DFT results

| compound | symmetry | theory | volume [Å³/atom] |
|---|---|---|---|
| Li4TiO4 | P-43m | DFT (r2SCAN) | 9.4 |